First-principles data

Q: What does DFT-PBEsol give for PdNiGeSi in P4mm, tetragonal?
A: The E$_f$ is -0.41 eV per atom.

Task: estimate the PBE+D4 result for B1 RbF (-2% biaxial strain in the (110) plane).
Answer: theoretical E$_{gap}$ 5.55 eV
In experiments on unstrained RbF (rock salt, Fm-3m), the band gap is 10.3 eV (mostly low-temperature values).